Calculations on Hf<sub>4</sub>InPd<sub>5</sub> (P4/mmm) with BLYP yield a DOS within ~0.2 eV of E<sub>F</sub> of 0.797 states/eV per atom.
With GGA-PBEsol, we obtain for ScSi<sub>2</sub> (Cmcm) a DOS within ~0.2 eV of E<sub>F</sub> of 0.363 states/eV per atom, a G<sub>H</sub> of 81.56 GPa, a Hill-averaged Young's modulus of 192.6 GPa, a Voigt-Reuss-Hill Poisson ratio ν<sub>VRH</sub> of 0.181, a polycrystalline longitudinal sound velocity of 7.787 km/s and a v<sub>t</sub> (polycrystal) of 4.862 km/s.
With HSE06 hybrid DFT, we obtain for Al (Fm-3m) (at 5 GPa) a DOS within ~0.2 eV of E<sub>F</sub> of 0.321 states/eV per atom and a Fermi velocity averaged over the Fermi surface of 16.59 10⁵ m/s.
With vdW-DF-cx, we obtain for BaBi<sub>2</sub>Pd (Cmcm) (at the lattice parameters of BaPdSb<sub>2</sub>) a DOS within ~0.2 eV of E<sub>F</sub> of 0.302 states/eV per atom.
With HSE06 hybrid DFT, we obtain for C<sub>4</sub>Nb<sub>4</sub>Ti (I4/m) (+2% uniaxial strain parallel to [110]) a DOS within ~0.2 eV of E<sub>F</sub> of 0.375 states/eV per atom.
With GGA-PBEsol, we obtain for Co<sub>3</sub>Nb (I4/mmm) a DOS within ~0.2 eV of E<sub>F</sub> of 1.126 states/eV per atom, a Fermi velocity averaged over the Fermi surface of 2.414 10⁵ m/s and a max. atomic spin moment m<sub>s</sub> of 0.866 Bohr magnetons.
Calculations on O<sub>2</sub>W (I4<sub>1</sub>/amd) with r²SCAN+D3(BJ) (remark: doubtful) yield a DOS within ~0.2 eV of E<sub>F</sub> of 0.272 states/eV per atom and a structural energy difference relative to the R3m form of 153.5 meV atom⁻¹.
Calculations on AlTe3 (Cmcm) with OFR2 yield a DOS within ~0.2 eV of E<sub>F</sub> of 0.418 states/eV per atom.
With r2SCAN meta-GGA, we obtain for Rh<sub>3</sub>W (Pm-3m) a DOS within ~0.2 eV of E<sub>F</sub> of 0.671 states/eV per atom and a Fermi velocity averaged over the Fermi surface of 4.134 10⁵ m/s.
Calculations on GaHfPdRu (F-43m) (at the lattice parameters of HfPdNiGa) with WC yield a DOS within ~0.2 eV of E<sub>F</sub> of 0.640 states/eV per atom and a Fermi velocity averaged over the Fermi surface of 4.165 10⁵ m/s.
With r2SCAN meta-GGA, we obtain for Ni2AuZn (P4/mmm) (at 5 GPa) a DOS within ~0.2 eV of E<sub>F</sub> of 0.743 states/eV per atom, a Fermi velocity averaged over the Fermi surface of 3.182 10⁵ m/s, a spin polarization ratio near the Fermi energy of -69.07 % and a max. atomic spin moment m<sub>s</sub> of 0.373 Bohr magnetons.
With HSE06 hybrid DFT, we obtain for InNTi<sub>2</sub> (R3m) a DOS within ~0.2 eV of E<sub>F</sub> of 0.372 states/eV per atom and a Fermi velocity averaged over the Fermi surface of 4.859 10⁵ m/s.
Calculations on PdS<sub>6</sub>Ta<sub>2</sub> (C2/m) ((001) biaxial strain, ε = +0.75%) with r²SCAN+D3(BJ) yield a DOS within ~0.2 eV of E<sub>F</sub> of 0.076 states/eV per atom, a strain energy E<sub>s</sub> of 0.788 meV atom⁻¹ and a direction-averaged in-plane stress σ<sub>ip</sub> (positive for tension) of 0.944 GPa.
With AM05, we obtain for Nb<sub>5</sub>Pb (Cmmm) ((010) biaxial strain, ε = +1%) a DOS within ~0.2 eV of E<sub>F</sub> of 0.872 states/eV per atom.
With LAK, we obtain for HfPTi (P-62m) a DOS within ~0.2 eV of E<sub>F</sub> of 0.810 states/eV per atom.
With HSE06 hybrid DFT, we obtain for SnTe (P6<sub>3</sub>/mmc) a DOS within ~0.2 eV of E<sub>F</sub> of 0.098 states/eV per atom.